First-principles data

When NaCaScF6 (P3) is calculated with MVS, the calculated band gap is 7.26 eV.
We ran HSE06 hybrid DFT on CaMg6Sc (P-6m2) (on the lattice of CaMg6Y) and found that its calculated band gap is 0.00 eV.
When InAl3As4 (P3m1) is calculated with GLLB-SC, the calculated band gap is 1.93 eV.
We ran DFT-LDA on Ta4ZrVN6 (P-6) and found that its calculated band gap is 0.00 eV.
When Fe3Ir (Pm-3n) is calculated with HSE06 hybrid DFT, the calculated band gap is 0.00 eV.
When La2FeAlO6 (I4/m) is calculated with PBEsol+U (remark: not the ground state), the calculated band gap is 2.17 eV.
When Ta6CuSn (Pm-3) is calculated with DFT (PBEsol), the calculated band gap is 0.00 eV.
When rhombohedral BaTiO3 (R3m) (uniaxially strained by +1.5% along [11-20]) is calculated with r2SCAN meta-GGA, the calculated band gap is 2.72 eV. In the lab, BaTiO3 (P4mm) shows a band gap of 3.3 eV (n-type).